DFT results

[HSE06] CaLi2P2O7 in R32: calculated smallest valence-to-conduction band separation at the same k-point = 6.99 eV, calculated band gap with SOC = 6.93 eV
[r2SCAN+rVV10] potassium lithium plutonium bromide KLiPuBr6 in P-31c: effective mass of electrons = 26.00 m_e
[r2SCAN] ScPd2Au8 intermetallic in C2/m: absolute value of eQV_zz/h at the palladium nucleus = 11.0 MHz, maximum palladium nuclear quadrupole resonance (NQR) frequency = 3.26 MHz
[r2SCAN] Sc4TcTl3 intermetallic in P4/mmm: mean ε2 over 800–2500 nm (interband only, no Drude term) = 25
[r2SCAN] Ta4Fe2C in Fd-3m: DOS at EF with SOC = 0.57 per eV per atom, cohesion energy calculated with SO coupling = 7.03 eV/atom
[r2SCAN] Zr3Ni6P5 in Pmmn: average Bader charge of Zr = 1.73 e, average Bader charge of Ni = -0.11 e, average Bader charge of P = -0.91 e
[r2SCAN] nickel copper silicide Ni5CuSi3 in P63/mcm: width of the hyperbolic region = 0.00 eV, mean ε2 over 800–2500 nm (interband only, no Drude term) = 20
[r2SCAN+rVV10 shifted to the HSE06 gap] Sb4S5Cl2 in Pnma: refractive index in the long-wavelength limit = 2.67, clamped-ion dielectric permittivity ε(∞) = 7.14, refractive index n (λ = 589 nm) = 2.90, Δn(λ → ∞) = 0.229, Δn(589 nm) = 0.291, direct absorption edge (α = 1 μm⁻¹) = 2.80 eV
[r2SCAN] BaCuAl2 intermetallic in R3m: relative change in magnetic moment per unit volumetric strain, (dM/M)/(dV/V) = -1.40, bulk modulus under hydrostatic loading = 48.3 GPa
[r2SCAN] zirconium arsenide Zr7As4 in C2/m: single-crystal elastic constant C11 = 198 GPa, single-crystal elastic constant C12 = 95.1 GPa, single-crystal elastic constant C13 = 117 GPa, single-crystal elastic constant C22 = 197 GPa, single-crystal elastic constant C23 = 104 GPa, single-crystal elastic constant C33 = 172 GPa
[r2SCAN] NdPtSi in I41md: elastic shear modulus = 42.5 GPa, Young's modulus = 115 GPa, Poisson coefficient = 0.35, volumetric mass density = 9.53 g/cm^3, bulk modulus under hydrostatic loading = 122 GPa, universal anisotropy index A^U = 0.08
[r2SCAN] Pb4TlSb3O13 in R3m: effective mass of electrons = 0.33 m_e
[r2SCAN] AgGa2Sn intermetallic in C2/c: interband ε2 at 3 eV = 8.6, interband ε2 at 5 eV = 3.0
[r2SCAN] ScPt2 intermetallic in C2/m: calculated band gap = 0.00 eV [measured: ScPt2 (Laves, Fd-3m): band gap 0 eV (a metal, no gap)]
[r2SCAN] Mn2P in Pnma: phosphorus site moment = -0.12 μB
[r2SCAN+rVV10 shifted to the HSE06 gap] C12H12ClN3O5 in P-1: n at 589 nm along the indicatrix axis 20° from the crystallographic c axis = 1.51, principal refractive index at 589 nm (40° from a) = 1.87, refractive index at 589 nm for light polarized at 42° to b = 2.66
[r2SCAN + SOC] AuSCl in P-1: valence-band spin splitting Δv = 0.00 meV, linear spin-splitting coefficient for holes = 0.00 eV Å, SOC-induced conduction-band spin splitting = 0.00 meV, spin-splitting coefficient α for conduction electrons = 0.00 eV Å
[r2SCAN] nickel palladium arsenide NiPdAs6 in C2/m: average Bader charge of Ni = 0.14 e, average Bader charge of Pd = -0.12 e, average Bader charge of As = 0.00 e
[r2SCAN] CaPtZn11 intermetallic in C2/m: unscreened free-carrier plasma energy ħω_p = 5.49 eV, minimum unscreened ħω_p over polarizations = 4.75 eV, lowest bulk plasmon energy = 12.31 eV, plasmonic FOM (−Re ε/Im ε) at 633 nm = 0.76, fraction of incident sunlight absorbed by an opaque specimen = 26 %, luminous transmittance T_lum for a 10 nm thin film = 22 %
[r2SCAN] hafnium iron phosphide HfFe4P12 in Im-3: interband ε2 at 3 eV = 20, interband ε2 at 5 eV = 19
[r2SCAN+U] HoCrO4 in I4122: average Bader charge of Ho = 2.27 e, average Bader charge of Cr = 2.11 e, average Bader charge of O = -1.10 e
[r2SCAN] YAu4In intermetallic in P4/mmm: mean Y Bader volume = 14.0 Å3, mean Au Bader volume = 22.6 Å3, mean In Bader volume = 16.8 Å3
[r2SCAN] Ti6NbIn intermetallic in Pm-3: absolute value of eQV_zz/h at the niobium nucleus = 6.68 MHz, maximum niobium nuclear quadrupole resonance (NQR) frequency = 1.11 MHz, electric field gradient (EFG) Vzz at indium nuclei = -0.62 ×10²¹ V/m², asymmetry parameter η of the In EFG tensor = 0.00, absolute value of eQV_zz/h at the indium nucleus = 11.5 MHz, maximum indium nuclear quadrupole resonance (NQR) frequency = 1.92 MHz
[HSE06] TiFr2Te3O12 in R-3m: calculated band gap = 3.27 eV
[r2SCAN] LiTh2Si2 in P4/mbm: atomic volume = 23.4 A^3/atom
[r2SCAN+rVV10] Cs2HgZn2Br6 in P-1: minimum Zn–Br interatomic distance = 2.36 Å, minimum Cs–Br interatomic distance = 3.58 Å, minimum Hg–Zn interatomic distance = 3.58 Å
[r2SCAN] Sc6PTe3Se2 in C2/m: average Bader charge of Sc = 1.57 e, average Bader charge of P = -2.31 e, average Bader charge of Te = -1.34 e, average Bader charge of Se = -1.54 e
[r2SCAN+U+rVV10] Cu2MnI4 in P-42m: spacing between the uppermost valence band and the next one of like spin = 0.00 eV
[r2SCAN shifted to the HSE06 gap] Ag2SrGeSe2S2 in C2: refractive index in the long-wavelength limit = 2.54, clamped-ion dielectric permittivity ε(∞) = 6.43, refractive index n (λ = 589 nm) = 2.75, Δn(λ → ∞) = 0.190, Δn(589 nm) = 0.274, direct absorption edge (α = 1 μm⁻¹) = 2.44 eV
[r2SCAN] ScNi2Zn2 intermetallic in C2/m: electric field gradient (EFG) Vzz at scandium nuclei = 3.77 ×10²¹ V/m², asymmetry parameter η of the Sc EFG tensor = 0.27, absolute value of eQV_zz/h at the scandium nucleus = 20.1 MHz, maximum scandium nuclear quadrupole resonance (NQR) frequency = 4.27 MHz, electric field gradient (EFG) Vzz at nickel nuclei = 1.61 ×10²¹ V/m², asymmetry parameter η of the Ni EFG tensor = 0.35
[r2SCAN+rVV10 shifted to the HSE06 gap] C16H24AgKN4O12 in I4/m: refractive index at 589 nm (E ⊥ c) = 1.70, real part of the refractive index for E ∥ c at 589 nm = 1.83
[r2SCAN] AlRbAs2O7 in P-1: average Bader charge of Rb = 0.89 e, average Bader charge of Al = 2.62 e, average Bader charge of As = 2.86 e, average Bader charge of O = -1.32 e